First-principles data

Crystal; Space group; System; Theory; Remark; Workfunction [eV]
SnTe2; P-3m1; (0001) face, 11.3 Å slab; rev-vdW-DF2; -; 5.1
Ta2BSe2; -; substitutional S impurity at the Se site in a sheet, 1 in every 14 substituted; TASK; doubtful; 5.1
Ti3MoRh2; P4/mmm; (110) surface, 6.6 Å film; DFT-r2SCAN; -; 4.4
Fe8Sn; I4/mmm; (001) face, 5.3 Å slab; DFT-HSE06; -; 4.6
LaYAgZn; P4mm; (110) surface, 5.1 Å film; DFT-PBEsol; -; 3.0
TaV2Si6; C222; (001) surface, 19.2 Å film; DFT (LDA); -; 4.5
Y2Ni2Sn; P4/mbm; (100) face, 10.9 Å slab; WC; -; 2.5
Sc5Ni4Zn; P4/mmm; (110) face, 6.7 Å slab; DFT-HSE06; -; 3.6
Cs2IrCl4Br2; I4/mmm; (101) face, 11.9 Å slab; DFT-PBEsol; -; 5.6
CrGe; P6/mmm; (10-10) face, 18.6 Å slab; DFT-PBEsol; -; 4.5
BaSnBi2; Cmcm; (110) face, 9.0 Å slab; DFT-r2SCAN; -; 2.7
CeCu2Si2; -; (100) film, about 8 Å thick, with La for the outermost Ce; DFT-HSE06; -; 3.8
Zr12PS19Te4; -; atomically thin sheet; DFT-HSE06; -; 6.3
ordered InSe0.5S0.5; P2/m; (100) face, 9.3 Å slab; HSE03+SOC; -; 5.0
VRh; P4/mmm; (101) face, 4.3 Å slab; DFT-PBEsol; doubtful: the cells may differ in a second way, such as a distortion that only some of them made, so their differences needn't come from the stated change; 4.8
Zr8Sn; -; slab model of the (110) surface, ~14 Å thick ({100} of the parent cubic lattice), outermost Zr replaced by Ti; DFT-HSE06; doubtful; 3.5
ScAl2; P6/mmm; (11-20) face, 11.1 Å slab; DFT-HSE06; -; 4.3
MgCoAs; Pnma; (010) face, 7.9 Å slab; r²SCAN-L; -; 4.2
BaRhCu2; R3m; (11-20) face, 8.6 Å slab; HSEsol+SOC; -; 2.9
WCr3; -; slab model of the (110) surface, around 8 angstroms thick, outermost chromium swapped out for molybdenum; DFT (LDA); -; 5.2
Mg3Pd2In; P4/mmm; (110) surface, 8.7 Å film; r²SCAN+SOC; -; 4.0
AuSn4Sb2; C2/m; (100) face, 5.9 Å slab; MVS; -; 4.3
PaO2; Fm-3m; (111) surface, 12.5 Å film; DFT-HSE06; -; 2.5
CaMg5Sn6; C2/m; (010) face, 21.5 Å slab; DFT-r2SCAN; -; 3.8